DFT results

We ran LAK on r²SCAN geometries on an O atom (bonded to 2 In and 1 Ga at 1.86 to 2.14 Å) in low-density amorphous structure of InGaZnO4 at 4.75 grams per cubic centimetre (defect-free, quenched sample 1) (remark: such values missed their lab check; a learned potential made the glass) and found that its ¹⁷O QCC (C_Q) is 4.67 MHz.